DFT results

DFT-r2SCAN predicts that the (001) surface of Li2Ti2Sb2O (space group I4/mmm) has a surface energy σ of 0.29 J/m². DFT-r2SCAN predicts that the (010) surface of CsCdAuS2 (space group Cmme) (remark: may be polar) has a surface energy σ of 0.76 J/m². DFT-r2SCAN predicts that the kesterite SnZnAg₂Te₄ (101) surface has a surface energy σ of 0.28 J/m². DFT-r2SCAN predicts that the Au₅Ba₈ (423̄) surface (space group No. 12) has a surface energy σ of 0.36 J/m². DFT-r2SCAN predicts that the TcNb₃ (212) surface (space group No. 123) has a surface energy σ of 2.84 J/m². r²SCAN+rVV10 gives the (001) surface of InAl7N8 (space group Cm) a surface energy σ of 2.30 J/m². DFT-r2SCAN gives the Sn₂Ni₂Sm (101) surface (space group No. 11) (without spin polarization) a surface energy σ of 1.25 J/m². DFT-r2SCAN gives the SnIn₂CdP₄ (110) surface (space group No. 121) a surface energy σ of 0.72 J/m². DFT-r2SCAN predicts that the BeRu₂Nb (221) surface (space group No. 225) has a surface energy σ of 2.84 J/m². DFT-r2SCAN gives the Al₄La₂O₉ (121) surface (space group No. 55) a surface energy σ of 1.18 J/m². DFT-r2SCAN gives the Mo₅W₇ (131) surface (space group No. 65) a surface energy σ of 3.48 J/m². DFT-r2SCAN gives the (01-15) surface of CdAlSbTe (space group R3m) (remark: may be polar) a surface energy σ of 0.56 J/m². DFT-r2SCAN gives the InAu₆Mg₃ (101̄) surface (space group No. 11) a surface energy σ of 0.78 J/m². r²SCAN+rVV10 predicts that the MgAg₂GeSe₄ (001) surface (space group No. 82) (remark: may be polar) has a surface energy σ of 0.60 J/m². DFT-r2SCAN predicts that the (150) surface of LaPtSi2 (space group Cmcm) has a surface energy σ of 1.30 J/m². r²SCAN+rVV10 predicts that the (131) surface of Sc6N5 (space group C2/m) has a surface energy σ of 1.57 J/m². r²SCAN+rVV10 predicts that the Pd₂SrSb₂ (100) surface (space group No. 129) has a surface energy σ of 0.88 J/m². r²SCAN+rVV10 predicts that the BiLa₃O₂ (103) surface (space group No. 139) has a surface energy σ of 0.89 J/m². r²SCAN+U gives the (10-14) surface of CrF3 (space group R-3c) a surface energy σ of 1.00 J/m². r²SCAN+rVV10 predicts that the (101) surface of Ag2BeSnTe4 (space group I-4) has a surface energy σ of 0.43 J/m². DFT-r2SCAN gives the Mn₃As₂ (100) surface (space group No. 12) a surface energy σ of 0.88 J/m². r²SCAN+rVV10 predicts that the Bi₄Zn₃Sb₂ (110) surface (space group No. 2) has a surface energy σ of 0.43 J/m². DFT-r2SCAN predicts that the CoSrGe₂O₆ (110) surface (space group No. 15) has a surface energy σ of 0.82 J/m². DFT-PBEsol predicts that the (100) surface of La2Pt4B (space group P21/m) has a surface energy σ of 1.12 J/m².